CHGNet 0.3.0+D3(BJ) (machine-learned potential) predicts that the scandium gallium nitride ScGa3N4 [P-43m] has a V/N of 12 Å3/atom. GGA-PBEsol predicts that the lanthanum scandium antimonide La5ScSb6 [C2/m] has a DOS within ~0.4 eV of EF of 0.223 states/eV per atom. r²SCAN predicts that the Pd-Au-Cu-Sn compound Pd4AuCuSn4 [Pm] has a V/N of 19 Å3/atom. r²SCAN gives Cd1 Mg1 S1 Se1 [R3m] an E_f of -1.2 eV atom⁻¹. r²SCAN predicts that the Pt-Ni-Cu-Al compound PtNiCu2Al6 [P3m1] has a DOS within ~0.2 eV of EF of 0.182 states/eV per atom. BEEF-vdW gives Sb2Ga2SSe5 [P-3m1] an E_f of -0.3 eV atom⁻¹. HSE gives Ca1 O6 Se1 Zr1 [P312] (-0.8% isotropic strain within the (11-20) plane) a calculated min. direct gap of 4.105 eV, a strain energy Es of 1.342 meV per atom and a direction-averaged in-plane stress σip (positive for tension) of -1.382 GPa. GGA-PBEsol predicts that the Hf-Ni compound Hf5Ni3 [P4/mmm] (in the Ti5Ni3 lattice) has a DOS within ~0.2 eV of EF of 0.800 states/eV per atom.